Calculated properties

Crystal & Symmetry & Method & Remark & E$_{mix}$ (ref. BaRuO$_3$ and PbRuO$_3$, both P63mc) [meV atom⁻¹] \\
\hline
BaPbRu$_2$O$_6$ (barium lead ruthenium oxide) & P3m1 & MACE-MPA-0 (machine-learned potential) & doubtful: the cell and its end members may not have kept one structure & 11.46 \\